Task: estimate the r2SCAN molecular dynamics result for a struck Ge lattice atom in cubic ordered Si₀.₅Ge₀.₅ (F4̄3m, #216) (bonded to 4 Si, 144-atom cell at 0 K, kicked along [1 0.08 0.09], 55° from pointing at a bonded neighbour, on a line that passes 1.4 Å from the Si atom 4.4 Å ahead) (remark: not checked against measurements).
Answer: threshold displacement energy for any permanent damage 19.7 eV and displacement threshold Td for generating any Frenkel pair 19.7 eV

Task: estimate the r2SCAN molecular dynamics result for a struck Si lattice atom in cubic silicon (Fd3̄m, #227) (bonded to 4 Si, 144-atom cell at 0 K, kicked along [-1 -0.32 -0.49], 54° from pointing at a bonded neighbour, on a line that passes 0.6 Å from the Si atom 4.5 Å ahead) (remark: not checked against measurements; may be too low, as the damage wasn't relaxed).
Answer: threshold displacement energy for any permanent damage 15.0 eV and displacement threshold Td for generating any Frenkel pair 15.0 eV